Computed values

We ran ωB97X-D3(BJ) on gaseous Pt(MeCp)Me2(NH2) (name: amidodimethyl(methylcyclopentadienyl)platinum) and found that its Pt Hirshfeld charge is 0.52 e, its net Hirshfeld charge on the C₅H₄Me ligand is -0.07 e, its Hirshfeld charge per methyl ligand is -0.13 e and its net Hirshfeld charge on the amido (NH2) group is -0.20 e.